formula & symmetry & system & functional & remark & energy of formation [eV] \\
\hline
CaIn2SnTe4 & P2/m & neutral Te interstitial, 32-atom cell, from the pure elements & DFT (LDA) & doubtful: it includes the strain energy of another functional's geometry & 0.81 \\
tetragonal Al₅CoNb & P4/mmm, no. 123 & neutral cobalt-site vacancy, 28-site supercell, all Δμ = 0 relative to the elemental phases & DFT-r2SCAN & - & 1.94 \\
monoclinic Al₃GaIn₄N₈ & Cm, no. 8 & neutral gallium-on-aluminum antisite defect (site 1 of 3), 32-site supercell, all Δμ = 0 relative to the elemental phases & r2SCAN+D4 & - & 1.86 \\
tetragonal Mo₅Pt₄ & I4/mmm, no. 139 & neutral platinum-site vacancy, Mo-rich limit, 27-atom supercell & DFT-r2SCAN & - & 2.70 \\
Mo2STe3 & P-6m2 & neutral Mo vacancy (site 2 of 3), 36-atom cell, from the pure elements & MACE-MPA-0 (machine-learned potential) & doubtful: it includes the strain energy of another functional's geometry & 1.88 \\
Mg6In8Ga & R-3 & neutral In interstitial, 30-atom cell, from the pure elements & DFT-PBEsol & - & 0.33 \\
tetragonal HfPt₆Sc & P4/mmm, no. 123 & neutral platinum-site vacancy (next to 2 Hf, 8 Pt and 2 Sc), 32-site supercell, all Δμ = 0 relative to the elemental phases & DFT-PBEsol & - & 2.31 \\
rhombohedral O₁₂VY₆ & R3̄, no. 148 & neutral lithium interstitial, 38-site supercell, all Δμ = 0 relative to the elemental phases & DFT (LDA) & doubtful: it includes the strain energy of another functional's geometry & -3.52 \\
orthorhombic Ca₅F₂N₄Ta & Amm2, no. 38 & neutral nitrogen-site vacancy (5-fold site), 36-site supercell, all Δμ = 0 relative to the elemental phases & DFT-PBEsol & doubtful: a missing or small moment may come from starting with too little spin, or none & 3.33 \\
trigonal Al₂Co₈NbTi & P3m1, no. 156 & neutral aluminum-on-cobalt antisite defect (site 4 of 4), 36-site supercell, all Δμ = 0 relative to the elemental phases & DFT-PBEsol & - & -0.44 \\
orthorhombic Ge₆Nb₂Ti & C222, no. 21 & neutral germanium-site vacancy (next to 5 Ge, 4 Nb and 1 Ti), 36-site supercell, all Δμ = 0 relative to the elemental phases & DFT-HSE06 & doubtful: it includes the strain energy of another functional's geometry & 2.20 \\
tetragonal Ga₂LaSc & P4/mmm, no. 123 & neutral lanthanum-on-gallium antisite defect, 32-site supercell, all Δμ = 0 relative to the elemental phases & DFT-PBEsol & - & 1.76 \\
tetragonal MgPt₂SnSr & I4̄m2, no. 119 & neutral magnesium-on-platinum antisite defect, 25-site supercell, all Δμ = 0 relative to the elemental phases & optPBE-vdW & doubtful: it includes the strain energy of another functional's geometry & 1.88 \\
tetragonal As₄Ga₅Sb & I4̄m2, no. 119 & neutral copper interstitial, 30-site supercell, all Δμ = 0 relative to the elemental phases & DFT-r2SCAN & - & 2.08 \\
Al7P5As2 & Cm & neutral P-on-Al antisite (site 2 of 7), 42-atom cell, from the pure elements & DFT-r2SCAN & - & 3.28 \\
monoclinic Al₄C₅Ta₂ & C2/m, no. 12 & neutral carbon-site vacancy (next to 4 Al), 33-site supercell, all Δμ = 0 relative to the elemental phases & DFT-r2SCAN & - & 1.59 \\